Relaxed structures from a DFT study of these cases:
- a 2-atom In cluster on bare GaAs(110)
- a single In adatom on bare GaAs(110)
- a 3-atom In cluster on bare GaAs(110)
- a 4-atom In cluster on bare GaAs(110)
- a 5-atom In cluster on bare GaAs(110)
- a 6-atom In cluster on bare GaAs(110)

They can include metastable forms and reference structures, such as a clean host or a free molecule. Learned potentials proposed many of the starting structures, and made any amorphous part.

A slab (As30Ga30In, net moment 1 μB), relaxed in r2SCAN+rVV10 with the first 24 atoms held:
61
Lattice="11.9803 0 0 0 11.2952 0 0 0 27" pbc="T T F"
As 1.997 1.584 2
As 5.99 1.584 2
As 9.984 1.584 2
As 1.997 7.231 2
As 5.99 7.231 2
As 9.984 7.231 2
Ga 0 0.396 2.671
Ga 3.993 0.396 2.671
Ga 7.987 0.396 2.671
Ga 0 6.044 2.671
Ga 3.993 6.044 2.671
Ga 7.987 6.044 2.671
Ga 1.997 2.787 4.159
Ga 5.99 2.787 4.159
Ga 9.984 2.787 4.159
As 0 4.21 4.238
As 3.993 4.21 4.238
As 7.987 4.21 4.238
Ga 1.997 8.434 4.159
Ga 5.99 8.434 4.159
Ga 9.984 8.434 4.159
As 0 9.858 4.238
As 3.993 9.858 4.238
As 7.987 9.858 4.238
As 2.001 1.416 6.22
As 5.995 1.434 6.237
As 9.989 1.416 6.22
Ga 4.001 5.647 6.237
Ga 7.987 5.647 6.237
Ga 0.004 5.665 6.219
As 2.009 7.082 6.233
As 5.994 7.094 6.243
As 9.98 7.082 6.234
Ga 0.005 11.275 6.235
Ga 4.001 11.288 6.237
Ga 7.988 11.287 6.237
Ga 1.966 2.825 8.236
Ga 10.016 2.826 8.235
As 3.986 4.223 8.243
As 7.996 4.223 8.242
As 0.001 4.266 8.2
As 0 9.79 8.206
As 3.969 9.866 8.244
As 8.011 9.86 8.243
Ga 5.991 2.816 8.288
Ga 5.99 8.459 8.321
Ga 1.997 8.367 8.35
Ga 9.985 8.363 8.352
Ga 11.975 0.324 9.737
Ga 4.027 0.419 9.792
Ga 7.942 0.413 9.79
Ga 3.978 6.063 9.825
Ga 7.994 6.062 9.825
Ga 11.976 5.764 10.152
As 1.952 1.573 10.396
As 10.018 1.571 10.391
As 5.988 1.642 10.485
As 1.977 7.199 10.505
As 5.986 7.242 10.465
As 9.994 7.199 10.506
In 0.001 3.465 11.875

A slab (As30Ga30In, net moment 1 μB), relaxed in r2SCAN+rVV10 with the first 24 atoms held:
61
Lattice="11.9803 0 0 0 11.2952 0 0 0 27" pbc="T T F"
As 1.997 1.584 2
As 5.99 1.584 2
As 9.984 1.584 2
As 1.997 7.231 2
As 5.99 7.231 2
As 9.984 7.231 2
Ga 0 0.396 2.671
Ga 3.993 0.396 2.671
Ga 7.987 0.396 2.671
Ga 0 6.044 2.671
Ga 3.993 6.044 2.671
Ga 7.987 6.044 2.671
Ga 1.997 2.787 4.159
Ga 5.99 2.787 4.159
Ga 9.984 2.787 4.159
As 0 4.21 4.238
As 3.993 4.21 4.238
As 7.987 4.21 4.238
Ga 1.997 8.434 4.159
Ga 5.99 8.434 4.159
Ga 9.984 8.434 4.159
As 0 9.858 4.238
As 3.993 9.858 4.238
As 7.987 9.858 4.238
As 1.997 1.406 6.205
As 5.998 1.441 6.236
As 9.976 1.441 6.236
Ga 4.001 5.647 6.237
Ga 7.987 5.641 6.237
Ga 11.973 5.647 6.237
As 1.997 7.069 6.216
As 5.994 7.08 6.238
As 9.98 7.08 6.238
Ga 4.014 11.291 6.228
Ga 7.987 11.284 6.243
Ga 11.96 11.292 6.228
Ga 1.997 2.804 8.213
As 0.006 4.241 8.242
As 3.988 4.242 8.241
As 7.987 4.221 8.243
As 4.002 9.841 8.208
As 7.987 9.843 8.238
As 11.972 9.842 8.208
Ga 5.978 2.811 8.301
Ga 9.995 2.811 8.3
Ga 1.996 8.42 8.267
Ga 5.99 8.402 8.334
Ga 9.983 8.403 8.333
Ga 4.061 0.378 9.759
Ga 7.987 0.398 9.784
Ga 11.914 0.379 9.759
Ga 7.987 6.044 9.837
Ga 0.011 5.947 10.005
Ga 3.983 5.942 10.01
As 1.997 1.514 10.351
As 1.997 7.316 10.428
As 6.001 1.604 10.47
As 9.974 1.604 10.469
As 5.988 7.221 10.501
As 9.986 7.222 10.501
In 2.002 4.256 11.554

A slab (As30Ga30In, net moment 1 μB), relaxed in PBEsol with the first 24 atoms held:
61
Lattice="11.9803 0 0 0 11.2952 0 0 0 27" pbc="T T F"
As 1.997 1.584 2
As 5.99 1.584 2
As 9.984 1.584 2
As 1.997 7.231 2
As 5.99 7.231 2
As 9.984 7.231 2
Ga 0 0.396 2.671
Ga 3.993 0.396 2.671
Ga 7.987 0.396 2.671
Ga 0 6.044 2.671
Ga 3.993 6.044 2.671
Ga 7.987 6.044 2.671
Ga 1.997 2.787 4.159
Ga 5.99 2.787 4.159
Ga 9.984 2.787 4.159
As 0 4.21 4.238
As 3.993 4.21 4.238
As 7.987 4.21 4.238
Ga 1.997 8.434 4.159
Ga 5.99 8.434 4.159
Ga 9.984 8.434 4.159
As 0 9.858 4.238
As 3.993 9.858 4.238
As 7.987 9.858 4.238
As 1.996 1.422 6.226
As 5.99 1.441 6.242
As 9.983 1.422 6.226
Ga 3.997 5.649 6.239
Ga 7.983 5.649 6.239
Ga 0 5.669 6.221
As 2.006 7.087 6.238
As 5.99 7.097 6.248
As 9.974 7.087 6.239
Ga 0 11.281 6.235
Ga 3.997 11.292 6.239
Ga 7.982 11.291 6.239
As -0.001 4.277 8.217
As 0 9.785 8.202
As 3.97 9.864 8.246
As 8.01 9.864 8.247
Ga 1.964 2.82 8.252
Ga 5.989 2.817 8.298
Ga 10.015 2.82 8.252
As 3.983 4.225 8.25
As 7.997 4.225 8.25
Ga 5.99 8.455 8.332
Ga 1.999 8.361 8.363
Ga 9.981 8.361 8.363
Ga 0 0.325 9.731
Ga 4.046 0.443 9.771
Ga 7.934 0.444 9.771
Ga 3.981 6.077 9.823
Ga 7.997 6.077 9.823
Ga -0.001 5.792 10.165
As 1.955 1.571 10.417
As 10.025 1.57 10.418
As 5.99 1.67 10.511
As 1.982 7.217 10.53
As 9.996 7.217 10.53
As 5.989 7.255 10.487
In 11.979 3.431 11.731

A slab (As30Ga30In, net moment 1 μB), relaxed in rev-vdW-DF2 with the first 24 atoms held:
61
Lattice="11.9803 0 0 0 11.2952 0 0 0 27" pbc="T T F"
As 1.997 1.584 2
As 5.99 1.584 2
As 9.984 1.584 2
As 1.997 7.231 2
As 5.99 7.231 2
As 9.984 7.231 2
Ga 0 0.396 2.671
Ga 3.993 0.396 2.671
Ga 7.987 0.396 2.671
Ga 0 6.044 2.671
Ga 3.993 6.044 2.671
Ga 7.987 6.044 2.671
Ga 1.997 2.787 4.159
Ga 5.99 2.787 4.159
Ga 9.984 2.787 4.159
As 0 4.21 4.238
As 3.993 4.21 4.238
As 7.987 4.21 4.238
Ga 1.997 8.434 4.159
Ga 5.99 8.434 4.159
Ga 9.984 8.434 4.159
As 0 9.858 4.238
As 3.993 9.858 4.238
As 7.987 9.858 4.238
As 1.996 1.433 6.268
As 9.984 1.433 6.268
As 5.99 1.45 6.284
Ga -0.001 5.648 6.267
Ga 3.997 5.636 6.279
Ga 7.981 5.636 6.279
As 2.004 7.089 6.277
As 5.989 7.102 6.288
As 9.975 7.089 6.277
Ga -0.001 11.273 6.272
Ga 3.997 11.283 6.276
Ga 7.982 11.283 6.276
Ga 1.963 2.805 8.343
Ga 10.018 2.806 8.343
As 3.983 4.233 8.327
As 7.997 4.233 8.327
As 0 4.282 8.306
As 0 9.792 8.27
As 3.969 9.869 8.316
As 8.011 9.869 8.316
Ga 5.99 2.801 8.388
Ga 1.998 8.347 8.441
Ga 9.982 8.346 8.441
Ga 5.99 8.441 8.413
Ga 0 0.303 9.872
Ga 4.04 0.405 9.931
Ga 7.94 0.404 9.931
Ga 3.983 6.061 9.969
Ga 7.996 6.06 9.97
Ga 0 5.787 10.281
As 1.957 1.58 10.553
As 10.023 1.579 10.553
As 5.99 1.672 10.647
As 5.99 7.28 10.626
As 1.979 7.242 10.662
As 10 7.241 10.662
In 11.978 3.454 12.085

A slab (As30Ga30In2), relaxed in r2SCAN+rVV10 with the first 24 atoms held:
62
Lattice="11.9803 0 0 0 11.2952 0 0 0 27" pbc="T T F"
As 1.997 1.584 2
As 5.99 1.584 2
As 9.984 1.584 2
As 1.997 7.231 2
As 5.99 7.231 2
As 9.984 7.231 2
Ga 0 0.396 2.671
Ga 3.993 0.396 2.671
Ga 7.987 0.396 2.671
Ga 0 6.044 2.671
Ga 3.993 6.044 2.671
Ga 7.987 6.044 2.671
Ga 1.997 2.787 4.159
Ga 5.99 2.787 4.159
Ga 9.984 2.787 4.159
As 0 4.21 4.238
As 3.993 4.21 4.238
As 7.987 4.21 4.238
Ga 1.997 8.434 4.159
Ga 5.99 8.434 4.159
Ga 9.984 8.434 4.159
As 0 9.858 4.238
As 3.993 9.858 4.238
As 7.987 9.858 4.238
Ga 0.005 0.028 6.21
As 2.019 1.431 6.227
As 5.999 1.444 6.243
As 9.978 1.434 6.226
Ga 0.005 5.624 6.241
Ga 4.005 5.636 6.243
Ga 7.989 5.635 6.245
As 2.003 7.058 6.222
As 5.998 7.078 6.237
As 9.993 7.06 6.222
Ga 4.006 11.292 6.238
Ga 7.987 11.293 6.237
As 0.001 4.114 8.185
As 3.968 4.205 8.247
As 8.015 4.202 8.248
Ga 1.942 8.508 8.207
Ga 10.04 8.511 8.204
As 7.992 9.872 8.248
As 0.002 9.966 8.205
Ga 5.991 2.802 8.326
Ga 5.989 8.457 8.287
As 3.988 9.875 8.251
Ga 1.996 2.696 8.357
Ga 9.985 2.694 8.357
Ga 3.967 0.42 9.834
Ga 7.999 0.418 9.83
Ga 11.976 5.825 9.827
Ga 4.027 6.038 9.811
Ga 7.941 6.039 9.806
Ga 11.976 0.054 10.259
As 1.944 7.228 10.342
As 10.029 7.229 10.332
As 1.962 1.544 10.512
As 10.003 1.54 10.509
As 5.985 1.586 10.471
As 5.986 7.276 10.485
In 11.966 9.163 11.882
In 0.002 6.315 12.659

A slab (As30Ga30In2), relaxed in r2SCAN+rVV10 with the first 24 atoms held:
62
Lattice="11.9803 0 0 0 11.2952 0 0 0 27" pbc="T T F"
As 1.997 1.584 2
As 5.99 1.584 2
As 9.984 1.584 2
As 1.997 7.231 2
As 5.99 7.231 2
As 9.984 7.231 2
Ga 0 0.396 2.671
Ga 3.993 0.396 2.671
Ga 7.987 0.396 2.671
Ga 0 6.044 2.671
Ga 3.993 6.044 2.671
Ga 7.987 6.044 2.671
Ga 1.997 2.787 4.159
Ga 5.99 2.787 4.159
Ga 9.984 2.787 4.159
As 0 4.21 4.238
As 3.993 4.21 4.238
As 7.987 4.21 4.238
Ga 1.997 8.434 4.159
Ga 5.99 8.434 4.159
Ga 9.984 8.434 4.159
As 0 9.858 4.238
As 3.993 9.858 4.238
As 7.987 9.858 4.238
Ga 0.006 -0.001 6.242
Ga 7.998 0.01 6.225
As 1.997 1.438 6.246
As 5.988 1.419 6.205
As 9.99 1.436 6.242
Ga 3.961 5.636 6.231
Ga 8.013 5.658 6.219
As 5.979 7.042 6.201
As 1.985 7.087 6.239
As 10.009 7.08 6.232
Ga 3.98 11.291 6.245
Ga 0.009 5.616 6.255
Ga 6.008 2.812 8.217
As 3.982 4.199 8.229
As 7.998 4.235 8.218
Ga 5.95 8.457 8.191
As 7.972 9.842 8.172
Ga 9.964 2.773 8.327
As 0.014 4.172 8.265
Ga 2.028 8.474 8.291
Ga 9.984 8.451 8.288
As 0.004 9.876 8.251
As 3.995 9.931 8.259
Ga 2.015 2.713 8.376
Ga 0.007 6.046 9.783
Ga 3.93 6.046 9.775
Ga 8.052 6.072 9.772
Ga 0.041 0.36 9.903
Ga 7.932 0.083 10.032
Ga 4.016 0.122 10.267
As 6.004 1.64 10.316
As 9.924 1.478 10.437
As 5.989 7.21 10.361
As 1.983 7.266 10.466
As 10.01 7.268 10.473
As 2.025 1.549 10.56
In 5.975 9.937 11.551
In 7.836 1.476 12.66

A slab (As30Ga30In2), relaxed in r2SCAN+rVV10 with the first 24 atoms held:
62
Lattice="11.9803 0 0 0 11.2952 0 0 0 27" pbc="T T F"
As 1.997 1.584 2
As 5.99 1.584 2
As 9.984 1.584 2
As 1.997 7.231 2
As 5.99 7.231 2
As 9.984 7.231 2
Ga 0 0.396 2.671
Ga 3.993 0.396 2.671
Ga 7.987 0.396 2.671
Ga 0 6.044 2.671
Ga 3.993 6.044 2.671
Ga 7.987 6.044 2.671
Ga 1.997 2.787 4.159
Ga 5.99 2.787 4.159
Ga 9.984 2.787 4.159
As 0 4.21 4.238
As 3.993 4.21 4.238
As 7.987 4.21 4.238
Ga 1.997 8.434 4.159
Ga 5.99 8.434 4.159
Ga 9.984 8.434 4.159
As 0 9.858 4.238
As 3.993 9.858 4.238
As 7.987 9.858 4.238
Ga 3.983 0 6.24
Ga 7.975 0.008 6.23
As 1.994 1.446 6.247
As 5.978 1.433 6.24
As 9.986 1.416 6.205
Ga 0.019 5.639 6.237
Ga 3.992 5.627 6.25
Ga 7.975 5.639 6.227
As 2.004 7.084 6.243
As 5.982 7.071 6.218
As 9.988 7.054 6.216
Ga 0.009 11.293 6.241
As 7.977 4.15 8.191
As 11.97 4.203 8.233
Ga 6.026 8.51 8.208
Ga 9.955 8.489 8.206
As 7.992 9.938 8.232
Ga 9.985 2.728 8.274
As 4.02 4.181 8.254
Ga 1.975 8.475 8.291
As 3.99 9.879 8.25
As 11.97 9.912 8.26
Ga 6.006 2.683 8.384
Ga 1.996 2.771 8.351
Ga 7.956 5.976 9.717
Ga 0.036 6.035 9.795
Ga 3.913 6.031 9.786
Ga 4.023 0.397 9.87
Ga 0.013 0.344 10.036
Ga 8.028 0.031 10.287
As 5.986 7.214 10.341
As 9.957 1.646 10.429
As 9.938 7.195 10.367
As 2.03 1.595 10.516
As 1.979 7.282 10.487
As 6.045 1.504 10.551
In 10.226 10.045 11.563
In 7.533 8.662 12.415

A slab (As30Ga30In2), relaxed in PBEsol with the first 24 atoms held:
62
Lattice="11.9803 0 0 0 11.2952 0 0 0 27" pbc="T T F"
As 1.997 1.584 2
As 5.99 1.584 2
As 9.984 1.584 2
As 1.997 7.231 2
As 5.99 7.231 2
As 9.984 7.231 2
Ga 0 0.396 2.671
Ga 3.993 0.396 2.671
Ga 7.987 0.396 2.671
Ga 0 6.044 2.671
Ga 3.993 6.044 2.671
Ga 7.987 6.044 2.671
Ga 1.997 2.787 4.159
Ga 5.99 2.787 4.159
Ga 9.984 2.787 4.159
As 0 4.21 4.238
As 3.993 4.21 4.238
As 7.987 4.21 4.238
Ga 1.997 8.434 4.159
Ga 5.99 8.434 4.159
Ga 9.984 8.434 4.159
As 0 9.858 4.238
As 3.993 9.858 4.238
As 7.987 9.858 4.238
Ga 0.006 0.003 6.244
Ga 7.998 0.014 6.225
As 5.986 1.422 6.21
As 9.991 1.442 6.249
Ga 3.958 5.636 6.237
Ga 8.013 5.663 6.223
As 5.976 7.045 6.205
As 1.984 7.093 6.244
As 10.01 7.086 6.236
Ga 3.977 11.291 6.248
As 1.996 1.444 6.252
Ga 0.009 5.619 6.259
Ga 6.011 2.806 8.232
As 3.982 4.196 8.238
As 7.997 4.239 8.226
Ga 5.943 8.451 8.209
As 7.97 9.836 8.17
Ga 9.964 2.774 8.339
As 0.016 4.173 8.272
Ga 9.987 8.448 8.299
Ga 2.031 8.473 8.303
As 0.006 9.879 8.256
As 3.995 9.941 8.275
Ga 2.013 2.707 8.391
Ga 0.008 6.062 9.779
Ga 3.925 6.061 9.771
Ga 8.057 6.089 9.771
Ga 0.043 0.369 9.905
Ga 7.932 0.095 10.014
Ga 4.012 0.137 10.279
As 6.006 1.653 10.353
As 5.987 7.221 10.388
As 9.92 1.486 10.459
As 1.981 7.283 10.486
As 10.014 7.287 10.492
As 2.022 1.565 10.586
In 5.984 9.942 11.531
In 7.865 1.396 12.655

A slab (As30Ga30In2), relaxed in rev-vdW-DF2 with the first 24 atoms held:
62
Lattice="11.9803 0 0 0 11.2952 0 0 0 27" pbc="T T F"
As 1.997 1.584 2
As 5.99 1.584 2
As 9.984 1.584 2
As 1.997 7.231 2
As 5.99 7.231 2
As 9.984 7.231 2
Ga 0 0.396 2.671
Ga 3.993 0.396 2.671
Ga 7.987 0.396 2.671
Ga 0 6.044 2.671
Ga 3.993 6.044 2.671
Ga 7.987 6.044 2.671
Ga 1.997 2.787 4.159
Ga 5.99 2.787 4.159
Ga 9.984 2.787 4.159
As 0 4.21 4.238
As 3.993 4.21 4.238
As 7.987 4.21 4.238
Ga 1.997 8.434 4.159
Ga 5.99 8.434 4.159
Ga 9.984 8.434 4.159
As 0 9.858 4.238
As 3.993 9.858 4.238
As 7.987 9.858 4.238
As 5.985 1.42 6.245
As 1.996 1.445 6.29
As 9.991 1.442 6.283
Ga 0.009 5.614 6.293
Ga 3.96 5.63 6.272
Ga 8.012 5.657 6.258
As 1.985 7.102 6.286
As 5.977 7.059 6.25
As 10.008 7.099 6.28
Ga 0.007 11.281 6.284
Ga 3.976 11.269 6.296
Ga 7.999 11.289 6.272
Ga 6.011 2.785 8.305
As 0.018 4.184 8.337
As 3.981 4.196 8.298
As 7.998 4.24 8.286
Ga 5.944 8.441 8.303
As 0.007 9.883 8.335
As 7.967 9.856 8.277
Ga 9.967 2.763 8.407
Ga 9.982 8.438 8.391
Ga 2.035 8.458 8.392
As 3.996 9.952 8.372
Ga 2.011 2.691 8.467
Ga 0.008 6.038 9.924
Ga 3.921 6.023 9.911
Ga 8.061 6.053 9.911
Ga 0.046 0.351 10.047
Ga 7.928 0.105 10.171
Ga 4.006 0.127 10.436
As 5.989 1.692 10.484
As 5.987 7.204 10.515
As 9.931 1.521 10.582
As 1.984 7.289 10.626
As 10.011 7.293 10.633
As 2.019 1.598 10.718
In 5.987 9.936 11.755
In 7.864 1.524 12.836

A slab (As30Ga30In3, net moment 1 μB), relaxed in r2SCAN+rVV10 with the first 24 atoms held:
63
Lattice="11.9803 0 0 0 11.2952 0 0 0 27" pbc="T T F"
As 1.997 1.584 2
As 5.99 1.584 2
As 9.984 1.584 2
As 1.997 7.231 2
As 5.99 7.231 2
As 9.984 7.231 2
Ga 0 0.396 2.671
Ga 3.993 0.396 2.671
Ga 7.987 0.396 2.671
Ga 0 6.044 2.671
Ga 3.993 6.044 2.671
Ga 7.987 6.044 2.671
Ga 1.997 2.787 4.159
Ga 5.99 2.787 4.159
Ga 9.984 2.787 4.159
As 0 4.21 4.238
As 3.993 4.21 4.238
As 7.987 4.21 4.238
Ga 1.997 8.434 4.159
Ga 5.99 8.434 4.159
Ga 9.984 8.434 4.159
As 0 9.858 4.238
As 3.993 9.858 4.238
As 7.987 9.858 4.238
As 2.002 1.417 6.221
As 9.98 1.412 6.204
Ga 7.946 5.64 6.235
Ga 0.025 5.681 6.203
As 9.964 7.04 6.195
As 2.023 7.089 6.24
As 5.969 7.094 6.247
Ga 0.007 11.288 6.237
Ga 7.969 11.294 6.24
As 5.986 1.44 6.252
Ga 3.998 5.617 6.26
Ga 3.999 11.282 6.252
Ga 10.05 2.863 8.169
As 7.993 4.218 8.245
As 0.037 4.289 8.184
Ga 9.965 8.413 8.208
As 11.963 9.828 8.191
As 7.998 9.909 8.237
Ga 1.963 2.779 8.263
As 4.005 4.178 8.278
Ga 1.969 8.397 8.342
Ga 5.999 8.489 8.304
As 3.959 9.881 8.278
Ga 6.018 2.738 8.367
Ga 3.989 6.051 9.815
Ga 7.92 6.059 9.812
Ga 4.048 0.406 9.893
Ga 11.904 0.035 10.093
Ga 8.006 0.121 10.219
Ga 0.121 5.721 10.189
As 10.011 1.653 10.282
As 1.896 1.486 10.388
As 10.028 7.133 10.357
As 2.012 7.236 10.513
As 5.971 7.275 10.475
As 6.041 1.568 10.565
In 9.851 9.738 11.459
In 0.037 3.387 11.701
In 11.185 0.769 12.939

A slab (As30Ga30In3, net moment 1 μB), relaxed in r2SCAN+rVV10 with the first 24 atoms held:
63
Lattice="11.9803 0 0 0 11.2952 0 0 0 27" pbc="T T F"
As 1.997 1.584 2
As 5.99 1.584 2
As 9.984 1.584 2
As 1.997 7.231 2
As 5.99 7.231 2
As 9.984 7.231 2
Ga 0 0.396 2.671
Ga 3.993 0.396 2.671
Ga 7.987 0.396 2.671
Ga 0 6.044 2.671
Ga 3.993 6.044 2.671
Ga 7.987 6.044 2.671
Ga 1.997 2.787 4.159
Ga 5.99 2.787 4.159
Ga 9.984 2.787 4.159
As 0 4.21 4.238
As 3.993 4.21 4.238
As 7.987 4.21 4.238
Ga 1.997 8.434 4.159
Ga 5.99 8.434 4.159
Ga 9.984 8.434 4.159
As 0 9.858 4.238
As 3.993 9.858 4.238
As 7.987 9.858 4.238
Ga 3.998 0.025 6.206
Ga 11.966 0.001 6.236
As 1.983 1.422 6.217
As 6.009 1.425 6.219
As 9.98 1.453 6.25
Ga 3.994 5.633 6.245
Ga 7.995 5.63 6.249
Ga 11.973 5.631 6.249
As 1.99 7.056 6.211
As 5.998 7.053 6.206
Ga 7.999 11.289 6.24
As 9.985 7.085 6.251
As 3.992 4.189 8.204
Ga 5.956 8.41 8.242
Ga 2.041 8.457 8.218
As 4.01 9.879 8.155
Ga 2.041 2.741 8.292
Ga 5.949 2.748 8.293
Ga 9.977 2.833 8.318
As 0.032 4.211 8.269
As 7.949 4.229 8.28
Ga 9.987 8.479 8.303
As 0.024 9.883 8.251
As 7.961 9.87 8.253
Ga 8.012 0.419 9.829
Ga 11.963 0.423 9.837
Ga 8.016 6.096 9.839
Ga 11.944 6.073 9.821
Ga 4.011 11.289 10.144
Ga 4.007 5.458 10.274
As 2.09 7.142 10.288
As 5.881 7.138 10.342
As 2.073 1.504 10.433
As 5.935 1.517 10.435
As 9.986 1.633 10.496
As 9.99 7.304 10.501
In 4.076 8.981 11.722
In 3.964 3.059 12.257
In 3.368 6.255 12.913

A slab (As30Ga30In3, net moment 1 μB), relaxed in PBEsol with the first 24 atoms held:
63
Lattice="11.9803 0 0 0 11.2952 0 0 0 27" pbc="T T F"
As 1.997 1.584 2
As 5.99 1.584 2
As 9.984 1.584 2
As 1.997 7.231 2
As 5.99 7.231 2
As 9.984 7.231 2
Ga 0 0.396 2.671
Ga 3.993 0.396 2.671
Ga 7.987 0.396 2.671
Ga 0 6.044 2.671
Ga 3.993 6.044 2.671
Ga 7.987 6.044 2.671
Ga 1.997 2.787 4.159
Ga 5.99 2.787 4.159
Ga 9.984 2.787 4.159
As 0 4.21 4.238
As 3.993 4.21 4.238
As 7.987 4.21 4.238
Ga 1.997 8.434 4.159
Ga 5.99 8.434 4.159
Ga 9.984 8.434 4.159
As 0 9.858 4.238
As 3.993 9.858 4.238
As 7.987 9.858 4.238
Ga 7.968 0 6.242
As 2.004 1.424 6.228
As 9.983 1.414 6.207
Ga 7.948 5.641 6.24
Ga 0.027 5.687 6.202
As 9.964 7.046 6.203
As 2.028 7.095 6.245
Ga 0.011 11.292 6.236
As 5.987 1.447 6.257
Ga 4.001 5.618 6.264
As 5.971 7.1 6.251
Ga 4.001 11.287 6.252
Ga 10.063 2.862 8.176
As 0.043 4.302 8.198
Ga 9.96 8.409 8.232
As 11.961 9.826 8.191
As 7.995 9.91 8.247
Ga 1.966 2.777 8.283
As 4.008 4.18 8.287
As 8 4.216 8.254
Ga 5.997 8.488 8.311
As 3.957 9.884 8.278
Ga 6.021 2.736 8.378
Ga 1.971 8.393 8.354
Ga 3.994 6.068 9.81
Ga 7.921 6.076 9.809
Ga 4.047 0.423 9.88
Ga 11.9 0.052 10.075
Ga 7.988 0.133 10.218
Ga 0.124 5.745 10.197
As 9.996 1.662 10.305
As 1.889 1.492 10.42
As 10.029 7.15 10.39
As 2.021 7.254 10.538
As 5.971 7.296 10.492
As 6.034 1.588 10.585
In 9.853 9.773 11.458
In 0.032 3.404 11.675
In 11.236 0.775 12.896

A slab (As30Ga30In3, net moment 1 μB), relaxed in rev-vdW-DF2 with the first 24 atoms held:
63
Lattice="11.9803 0 0 0 11.2952 0 0 0 27" pbc="T T F"
As 1.997 1.584 2
As 5.99 1.584 2
As 9.984 1.584 2
As 1.997 7.231 2
As 5.99 7.231 2
As 9.984 7.231 2
Ga 0 0.396 2.671
Ga 3.993 0.396 2.671
Ga 7.987 0.396 2.671
Ga 0 6.044 2.671
Ga 3.993 6.044 2.671
Ga 7.987 6.044 2.671
Ga 1.997 2.787 4.159
Ga 5.99 2.787 4.159
Ga 9.984 2.787 4.159
As 0 4.21 4.238
As 3.993 4.21 4.238
As 7.987 4.21 4.238
Ga 1.997 8.434 4.159
Ga 5.99 8.434 4.159
Ga 9.984 8.434 4.159
As 0 9.858 4.238
As 3.993 9.858 4.238
As 7.987 9.858 4.238
As 9.984 1.418 6.248
Ga 0.026 5.671 6.245
As 9.964 7.051 6.239
As 2.004 1.427 6.266
As 5.985 1.45 6.295
Ga 3.999 5.609 6.302
Ga 7.946 5.627 6.276
As 2.025 7.103 6.285
As 5.971 7.106 6.293
Ga 0.01 11.275 6.278
Ga 4.001 11.273 6.289
Ga 7.967 11.28 6.287
Ga 10.063 2.828 8.272
As 7.995 4.203 8.313
As 0.043 4.294 8.275
Ga 9.96 8.396 8.304
As 11.958 9.837 8.281
As 3.961 9.884 8.349
As 7.997 9.919 8.335
Ga 1.966 2.754 8.365
As 4.004 4.187 8.358
Ga 1.968 8.385 8.435
Ga 6.003 8.471 8.399
Ga 6.013 2.716 8.456
Ga 7.907 6.025 9.937
Ga 4.047 0.39 10.025
Ga 3.993 6.048 9.954
Ga 11.895 0.03 10.232
Ga 0.137 5.737 10.297
Ga 7.984 0.127 10.359
As 1.892 1.495 10.545
As 9.991 1.676 10.46
As 10.025 7.121 10.478
As 5.977 7.299 10.632
As 6.028 1.607 10.717
As 2.018 7.279 10.667
In 9.818 9.703 11.648
In 0.049 3.422 11.887
In 11.204 0.741 13.148

A slab (As30Ga30In4), relaxed in r2SCAN+rVV10 with the first 24 atoms held:
64
Lattice="11.9803 0 0 0 11.2952 0 0 0 27" pbc="T T F"
As 1.997 1.584 2
As 5.99 1.584 2
As 9.984 1.584 2
As 1.997 7.231 2
As 5.99 7.231 2
As 9.984 7.231 2
Ga 0 0.396 2.671
Ga 3.993 0.396 2.671
Ga 7.987 0.396 2.671
Ga 0 6.044 2.671
Ga 3.993 6.044 2.671
Ga 7.987 6.044 2.671
Ga 1.997 2.787 4.159
Ga 5.99 2.787 4.159
Ga 9.984 2.787 4.159
As 0 4.21 4.238
As 3.993 4.21 4.238
As 7.987 4.21 4.238
Ga 1.997 8.434 4.159
Ga 5.99 8.434 4.159
Ga 9.984 8.434 4.159
As 0 9.858 4.238
As 3.993 9.858 4.238
As 7.987 9.858 4.238
Ga 4.008 0.023 6.208
As 1.978 1.392 6.184
As 6.014 1.423 6.222
Ga 3.995 5.645 6.236
As 1.986 7.056 6.196
As 5.997 7.066 6.221
Ga 11.948 11.28 6.236
As 9.983 1.452 6.251
Ga 7.99 5.626 6.255
Ga 11.964 5.637 6.255
As 9.972 7.082 6.26
Ga 8.007 11.278 6.258
Ga 2.006 2.734 8.216
As 3.978 4.183 8.187
Ga 2.039 8.474 8.178
Ga 5.938 8.496 8.216
As 11.97 9.848 8.239
As 3.985 9.94 8.184
Ga 5.936 2.745 8.297
Ga 10.018 2.837 8.316
As 7.963 4.187 8.268
As 0.049 4.259 8.28
As 7.988 9.868 8.294
Ga 9.992 8.391 8.37
Ga 11.883 0.389 9.803
Ga 7.984 0.43 9.866
Ga 8.072 6.012 9.851
Ga 3.941 5.58 10.176
Ga 0.075 5.858 10.188
As 2.006 1.439 10.341
As 5.94 7.121 10.263
As 2.117 7.26 10.263
Ga 3.984 11.161 10.33
As 5.876 1.506 10.448
As 9.963 1.642 10.506
As 10.029 7.206 10.564
In 1.8 4.015 11.535
In 3.889 8.841 11.884
In 4.621 3.212 12.547
In 4.997 6.246 12.871
